{"formula": "half-Heusler ScPdSb(110) slab", "sg": "F4̄3m", "case": "d_slab = 8.9 Å", "xc": "HSE06", "ionization potential [eV]": 3.91}
{"formula": "chalcopyrite AgGaS₂(110) slab", "sg": "I4̄2d", "case": "d_slab = 8.2 Å", "xc": "PBE", "ionization potential [eV]": 5.96}